C13H13ClO5 (C2); r²SCAN+rVV10 shifted to the HSE06 gap; photon energy at which the direct absorption coefficient reaches 1 μm⁻¹ 3.99 eV; calculated absorption edge offset above E_g 0.00 eV; photon energy at which the direct absorption coefficient reaches 10 μm⁻¹ 3.99 eV; optical absorption coefficient for vertical transitions at a wavelength of 589 nm 0.00 per μm; ideal solar cell efficiency for a 0.5 μm thick absorber with direct absorption only 0.0 %
Mg7SiN6 (Ibam); r²SCAN shifted to the HSE06 gap; photon energy at which the direct absorption coefficient reaches 1 μm⁻¹ 3.05 eV; calculated absorption edge offset above E_g 0.25 eV; photon energy at which the direct absorption coefficient reaches 10 μm⁻¹ 4.19 eV; optical absorption coefficient for vertical transitions at a wavelength of 589 nm 0.00 per μm; ideal solar cell efficiency for a 0.5 μm thick absorber with direct absorption only 3.8 %
Ba2FeO3F (P4/nmm); r²SCAN+U shifted to the HSE06 gap; photon energy at which the direct absorption coefficient reaches 1 μm⁻¹ 3.91 eV; calculated absorption edge offset above E_g 0.10 eV; photon energy at which the direct absorption coefficient reaches 10 μm⁻¹ 4.06 eV; optical absorption coefficient for vertical transitions at a wavelength of 589 nm 0.00 per μm; ideal solar cell efficiency for a 0.5 μm thick absorber with direct absorption only 0.1 %
RbNa2NpO5 (Immm); r²SCAN shifted to the HSE06 gap; photon energy at which the direct absorption coefficient reaches 1 μm⁻¹ 4.15 eV; calculated absorption edge offset above E_g 1.04 eV; photon energy at which the direct absorption coefficient reaches 10 μm⁻¹ 4.21 eV; optical absorption coefficient for vertical transitions at a wavelength of 589 nm 0.00 per μm; ideal solar cell efficiency for a 0.5 μm thick absorber with direct absorption only 0.4 %
Tl3IrF6 (Immm); r²SCAN shifted to the HSE06 gap; photon energy at which the direct absorption coefficient reaches 1 μm⁻¹ 3.49 eV; calculated absorption edge offset above E_g 0.15 eV; photon energy at which the direct absorption coefficient reaches 10 μm⁻¹ 5.88 eV; optical absorption coefficient for vertical transitions at a wavelength of 589 nm 0.00 per μm; ideal solar cell efficiency for a 0.5 μm thick absorber with direct absorption only 1.3 %
Cs4Zn3F10 (Cmce); r²SCAN shifted to the HSE06 gap; photon energy at which the direct absorption coefficient reaches 1 μm⁻¹ 7.80 eV; calculated absorption edge offset above E_g 0.63 eV; photon energy at which the direct absorption coefficient reaches 10 μm⁻¹ 8.82 eV; optical absorption coefficient for vertical transitions at a wavelength of 589 nm 0.00 per μm; ideal solar cell efficiency for a 0.5 μm thick absorber with direct absorption only 0.0 %
CuPO3F·2H2O (P21/c); r²SCAN+rVV10 shifted to the HSE06 gap; photon energy at which the direct absorption coefficient reaches 1 μm⁻¹ 4.40 eV; calculated absorption edge offset above E_g 0.04 eV; photon energy at which the direct absorption coefficient reaches 10 μm⁻¹ 4.46 eV; optical absorption coefficient for vertical transitions at a wavelength of 589 nm 0.00 per μm; ideal solar cell efficiency for a 0.5 μm thick absorber with direct absorption only 0.0 %
ordered Rb0.25Na0.75BeCl3 (R32); r²SCAN+rVV10 shifted to the HSE06 gap; photon energy at which the direct absorption coefficient reaches 1 μm⁻¹ 7.33 eV; calculated absorption edge offset above E_g 0.41 eV; photon energy at which the direct absorption coefficient reaches 10 μm⁻¹ 7.81 eV; optical absorption coefficient for vertical transitions at a wavelength of 589 nm 0.00 per μm; ideal solar cell efficiency for a 0.5 μm thick absorber with direct absorption only 0.0 %
C36H38N4O2 (C2); r²SCAN+rVV10 shifted to the HSE06 gap; photon energy at which the direct absorption coefficient reaches 1 μm⁻¹ 3.45 eV; calculated absorption edge offset above E_g 0.03 eV; photon energy at which the direct absorption coefficient reaches 10 μm⁻¹ 3.50 eV; optical absorption coefficient for vertical transitions at a wavelength of 589 nm 0.00 per μm; ideal solar cell efficiency for a 0.5 μm thick absorber with direct absorption only 1.4 %
K3BiBr6 (P21/c); r²SCAN shifted to the HSE06 gap+SOC; photon energy at which the direct absorption coefficient reaches 1 μm⁻¹ 3.43 eV; calculated absorption edge offset above E_g 0.06 eV; photon energy at which the direct absorption coefficient reaches 10 μm⁻¹ 3.43 eV; optical absorption coefficient for vertical transitions at a wavelength of 589 nm 0.00 per μm; ideal solar cell efficiency for a 0.5 μm thick absorber with direct absorption only 1.5 %
LiB6O9F (Pna21); r²SCAN shifted to the HSE06 gap; photon energy at which the direct absorption coefficient reaches 1 μm⁻¹ 8.66 eV; calculated absorption edge offset above E_g 0.30 eV; photon energy at which the direct absorption coefficient reaches 10 μm⁻¹ 9.11 eV; optical absorption coefficient for vertical transitions at a wavelength of 589 nm 0.00 per μm; ideal solar cell efficiency for a 0.5 μm thick absorber with direct absorption only 0.0 %
YZr2F11 (Ibam); r²SCAN shifted to the HSE06 gap; photon energy at which the direct absorption coefficient reaches 1 μm⁻¹ 8.48 eV; calculated absorption edge offset above E_g 0.28 eV; photon energy at which the direct absorption coefficient reaches 10 μm⁻¹ 8.88 eV; optical absorption coefficient for vertical transitions at a wavelength of 589 nm 0.00 per μm; ideal solar cell efficiency for a 0.5 μm thick absorber with direct absorption only 0.0 %